Computed values

wurtzite AlN (P63mc), Li on Al's site next to interstitial H, in its lowest form at each charge; HSE06 hybrid DFT (remark: the spin is unsure; not checked against measurements); transition level above the valence band top at a hydrostatic volume change of -1.5% (+1/0) 0.502 eV; transition level above the valence band top at a hydrostatic volume change of +1.5% (+1/0) 0.532 eV; transition level above the valence band top at -2% biaxial strain in the (001) plane (+1/0) 0.675 eV; transition level above the valence band top at +2% biaxial strain in the (001) plane (+1/0) 0.370 eV; transition level above the valence band top at -1% strain under uniaxial stress along [100] in the most favourable orientation (+1/0) 0.540 eV; transition level above the valence band top at +1% strain under uniaxial stress along [100] in the most favourable orientation (+1/0) 0.473 eV
clean (0001) face of Al2O3 in the alpha phase, Zr atom (bonded to 4 Cl, and to 3 O of the surface) of intact adsorbed ZrCl4, θ = 0.73 nm⁻²; HSE06 ΔSCF on r²SCAN+rVV10 geometries (remark: its lab check passed, but had no case like this; its calibration, in a metal, may not carry over; less sure, as electrons probably drifted into a level that the hole pulls down; less sure for a transition metal in a compound); core-level Zr 3d5/2 binding energy (from the vacuum level of the adsorbate-free surface, calibrated to one measured line) 188.03 eV
threefold-coordinated Si atom with one dangling bond and three Si neighbours, near the interface between Al2O3 and Si(001), 0.5 Å into the Si from interface 2, the lower (001) face of Si against Al2O3, total charge 0, reaction: Si• + H2O → Si-OH + H; HSE06 hybrid DFT (remark: one path at one site in one model; the released atom ends up bonded, not free; an end point may not be fully relaxed; the path dips below its start; not checked against measurements); energy of the initial state relative to the neutral dangling bond alone and H2O in the gas 0.01 eV
arsenic-doped SnO2 (space group P42/mnm) with 4.17% of the tin substituted (1.1×10²¹ dopant atoms/cm³), neutral dopants arranged periodically, fixed undoped r2SCAN cell, without spin-orbit interaction; TASK on r²SCAN geometries (remark: not checked against measurements); number of free electrons per dopant 1
bare (110) face of RuAl, C atom (bonded to O and Ru, and to 2 Ru and Al of the surface; one of 3 alike) of intact adsorbed tricarbonyl(2,3-dimethylbutadiene)ruthenium, θ = 1.00 nm⁻²; r²SCAN ΔSCF on r²SCAN+rVV10 geometries (remark: its lab check passed, but had no case like this; at best metastable, as a reacted form is lower); core-level C 1s binding energy (from the Fermi level, calibrated to one measured line) 285.37 eV
silicon (100)-(2×1) with a single hydrogen on each dimer atom, after adsorbing 3.4 HF per square nanometre, A = 1.18 nm² per surface cell; r²SCAN+rVV10 (remark: a rebuilt layer, which a real surface needn't reach); mean Bader charge before the modification (surface Si bonded to 1 H of the added atoms) 0.51 e; mean Bader charge after the modification (surface Si bonded to 1 H of the added atoms) 1.21 e; mean length of the intact back bonds to Si before the modification (surface Si bonded to 1 H of the added atoms) 2.358 Å; mean length of the intact back bonds to Si after the modification (surface Si bonded to 1 H of the added atoms) 2.337 Å
InGaZnO4 (IGZO) (No. 10), lithium incorporated on the zinc sublattice complexed with hydrogen in an interstitial position, Ga and Zn ordered in rows, charge 0, C1 symmetry, local vibrational mode: the 2nd highest of 3, a bend or wag of H across its bond to O; r2SCAN meta-GGA; harmonic wavenumber 1225 cm-1; harmonic wavenumber (D in place of the defect's H) 893 cm-1; harmonic wavenumber (⁶Li in place of ⁷Li at the defect's Li) 1229 cm-1
the aqueous cleavage of the Si-O bond of Si(OH)2-O in the ring Si(OH)2O(Si(OH)2O)2 (a cluster model of strained SiO2) by HF with H3O⁺, 3 further explicit waters, etchant at 1 mol/L, its parts already together, associative path; r²SCAN-D4/SMD//B3LYP-D4 (remark: this method missed its lab check; the change with temperature is unreliable); log10 of the Eyring rate per bond in s⁻¹ (80 °C, 1 mol/L of preassociated etchant) 4.3
α-cristobalite SiO2(101) surface with 4.9 single silanol groups per nm², N atom (in C3H10N, which has no bond to the surface; bonded to 2 H and 2 C; donating 2 H bonds to O) of reacted HNEtMe (turned into C3H10N (with H from the slab, with no bond to the surface)), θ = 0.61 nm⁻²; PBEsol ΔSCF on r²SCAN+rVV10 geometries (remark: not checked against measurements; other products may be lower); core-level N 1s binding-energy shift (relative to N bonded to H and 2 C in gaseous HNEtMe) 2.10 eV
the gas-phase reaction CH3OH → CH3 + OH; ωB97M-V//PBE0-D3(BJ); reaction enthalpy at 298 K 383.9 kJ/mol
wurtzite Ga0.75Sc0.25N with B on 12.5% of the cation sites, stress-free, one quasi-random Ga30Sc12B6N48 cell, single domain; DFT-LDA (remark: not checked against measurements); piezoelectric constant e33 2.23 C/m²; piezoelectric constant e31 -0.48 C/m²; piezoelectric constant e15 -0.20 C/m²; piezoelectric constant e31,f of a clamped film -1.60 C/m²
the reaction chain-C6* → CCCC* + C2* on Ni/Si-terminated NiSi(111), chain-C6: a chain of bare carbon atoms; RPBE//rev-vdW-DF2 (remark: not checked against measurements; the surface itself rearranges); reaction energy (each species adsorbed separately) -0.41 eV
In-Zn-O in the amorphous phase (In:Zn at. ratio 5:1), O atom (bonded to 3 In at 2.07 to 2.22 Å), non-defective cell, melt-quench realization 2; HSE06 on r²SCAN geometries (remark: such values missed their lab check; a learned potential made the glass); quadrupole coupling C_Q of ¹⁷O 4.41 MHz
the Al adatom on Al/Zr-terminated L12 Al3Zr(111), ideal cut; r2SCAN meta-GGA (remark: not checked against measurements; uses lower magnetic states in which it wasn't relaxed); effective formation energy (against the bulk, stoichiometric crystal at 300 °C) 0.86 eV
non-crystalline In–Ga–Zn oxide with [In]:[Ga]:[Zn] = 4:1:1, interstitial H (charge 0; with a neutral H atom or a hole on O); r2SCAN meta-GGA (remark: not checked against measurements; a learned potential made the glass; such forms are almost never the stable ones; most sites ionize in HSE06); standard deviation of the whole ESR pattern from In, Ga and H hyperfine splittings (mean over 5 sites) 27.8 mT; standard deviation of the whole ESR pattern from In, Ga and H hyperfine splittings (lowest of 5 sites) 16.7 mT; standard deviation of the whole ESR pattern from In, Ga and H hyperfine splittings (highest of 5 sites) 45.2 mT; scatter (1σ) of the standard deviation of the whole ESR pattern from In, Ga and H hyperfine splittings (over 5 sites) 12.8 mT
otherwise bare In0.5Ga0.5As(110) slab with adsorbed ClSiMe3, non-dissociative adsorption, θ = 0.69 nm⁻²; HSE06-D3//r²SCAN+rVV10 (remark: the same calculation in r2SCAN+rVV10 missed its lab check; the alloy is an ordered stand-in); adsorption energy (negative if bound) -0.83 eV